Calculated properties

thermal ALD of iridium on Ir(111) with Ir(N,N'-dimethylacetamidinate)(CO)<sub>2</sub> followed by N<sub>2</sub>O, doses: 10 Pa for 2 s then 100 Pa for 10 s, with 5 s purges, Me-amd: N,N'-dimethylacetamidinate | a mean-field microkinetic model on RPBE//rev-vdW-DF2 (worse than guessing on published processes) (remark: this model missed its lab check; the model has no sink for the precursor's carbon, so any that stays limits growth; no growth of Ir, with solid C favoured; that may be false, as this functional puts deposition too far uphill) | net areal density of Ir atoms added per cycle at 100 °C: 0.0073 atoms/nm²